Calculated properties

formula; space group; system; method; remark; result
Zn2Pt2Ba; I4/mmm, No. 139; under 3 GPa; SG4; -; mean density of states in a window of roughly ±0.2 eV centred on E_F 0.385 states/eV per atom
TiCoPtGa; I-4m2; -; DFT (PBEsol); -; "mean density of states in a window of roughly ±0.2 eV centred on E_F 0.453 states/eV per atom; mean carrier speed at the Fermi energy 2.167 10⁵ m/s; polycrystalline shear modulus in the Voigt-Reuss-Hill approximation 73.78 GPa; Hill-averaged Young's modulus 198.2 GPa; single-crystal elastic constant C11 255.9 GPa; single-crystal elastic constant C12 199.4 GPa"
Sc3AsS2; Immm, No. 71; -; revTPSS; -; mean density of states in a window of roughly ±0.2 eV centred on E_F 0.441 states/eV per atom
ZnRh3La2; R-3m, No. 166; -; HSEsol; -; mean density of states in a window of roughly ±0.2 eV centred on E_F 0.369 states/eV per atom
In5Sn; Cmmm; -; BEEF-vdW; -; mean density of states in a window of roughly ±0.2 eV centred on E_F 0.514 states/eV per atom
TiVW2; F-43m; -; DFT-LDA; -; "mean density of states in a window of roughly ±0.2 eV centred on E_F 1.228 states/eV per atom; mean carrier speed at the Fermi energy 4.716 10⁵ m/s"
RuMo2; Cmme, No. 67; -; BLYP; -; mean density of states in a window of roughly ±0.2 eV centred on E_F 1.101 states/eV per atom
Sc3ZrN4; Cmmm; on the lattice of Sc3TiN4; AM05; -; mean density of states in a window of roughly ±0.2 eV centred on E_F 0.139 states/eV per atom
Mo3Ta; Immm, No. 71; under +3% shear between [010] and [001]; DFT (PBEsol); -; "mean density of states in a window of roughly ±0.2 eV centred on E_F 0.474 states/eV per atom; mean carrier speed at the Fermi energy 7.372 10⁵ m/s; ΔE vs. the undeformed cell 6.637 meV atom⁻¹; stress in shear 4.516 GPa"
ZnSc2Sb; Amm2, No. 38; lattice parameters set to Y2ZnSb values; rSCAN; -; "mean density of states in a window of roughly ±0.2 eV centred on E_F 0.812 states/eV per atom; mean carrier speed at the Fermi energy 3.021 10⁵ m/s"
Ti2W3NbC3; P3m1, No. 156; -; hybrid DFT (HSE06); -; mean density of states in a window of roughly ±0.2 eV centred on E_F 0.354 states/eV per atom
Mo3Rh; Pm-3n; on the lattice of Nb3Rh; HSE03+SOC; -; mean density of states in a window of roughly ±0.2 eV centred on E_F 1.286 states/eV per atom
MoP2; Cmc21, No. 36; +2% isotropic strain within the (100) plane; DFT (PBEsol); -; "mean density of states in a window of roughly ±0.2 eV centred on E_F 0.165 states/eV per atom; ΔE vs. the undeformed cell 14.44 meV atom⁻¹; average of the two in-plane principal stresses (tension taken as positive) 7.800 GPa"
GaAu2Zr; Fm-3m, No. 225; -; HISS+SOC; -; mean density of states in a window of roughly ±0.2 eV centred on E_F 0.261 states/eV per atom
Pt2RhSc; P4/mmm, No. 123; ε_[100] = -1%, uniaxial; DFT-LDA; -; "mean density of states in a window of roughly ±0.2 eV centred on E_F 0.849 states/eV per atom; mean carrier speed at the Fermi energy 4.213 10⁵ m/s"
AlGaMg; I4mm, No. 107; -; hybrid DFT (HSE06); doubtful: the k-mesh, or the interpolation on it, may be too coarse; "mean density of states in a window of roughly ±0.2 eV centred on E_F 0.384 states/eV per atom; mean carrier speed at the Fermi energy 10.73 10⁵ m/s"
Ga2ZnCu3; P4/mmm, No. 123; lattice parameters set to Ir3ZnGa2 values; hybrid DFT (HSE06); -; mean density of states in a window of roughly ±0.2 eV centred on E_F 0.188 states/eV per atom
AlZr4Mg3; P4/mmm, No. 123; -; hybrid DFT (HSE06); -; mean density of states in a window of roughly ±0.2 eV centred on E_F 0.514 states/eV per atom
GaAuBaGe2; I-4m2, No. 119; -; AM05; -; mean density of states in a window of roughly ±0.2 eV centred on E_F 0.279 states/eV per atom
In4BiSb2Se; I-42m; +2% biaxial strain in the (100) plane; DFT (r2SCAN); -; "mean density of states in a window of roughly ±0.2 eV centred on E_F 0.258 states/eV per atom; ΔE vs. the undeformed cell 3.634 meV atom⁻¹; average of the two in-plane principal stresses (tension taken as positive) 0.798 GPa"
Hf3S2Se3Te; P3m1, No. 156; -0.8% isotropic strain within the (0001) plane; DFT (r2SCAN); -; mean density of states in a window of roughly ±0.2 eV centred on E_F 0.171 states/eV per atom
Ba2ScZrO6; Fm-3m; -; AM05+U; -; mean density of states in a window of roughly ±0.2 eV centred on E_F 0.724 states/eV per atom
Al3MoY2; R-3m, No. 166; lattice parameters set to Sc2MoAl3 values; optB88-vdW; -; mean density of states in a window of roughly ±0.2 eV centred on E_F 0.694 states/eV per atom
Ti3Te; Pm-3m; -; HSE12s; -; "mean density of states in a window of roughly ±0.2 eV centred on E_F 0.885 states/eV per atom; mean carrier speed at the Fermi energy 2.783 10⁵ m/s"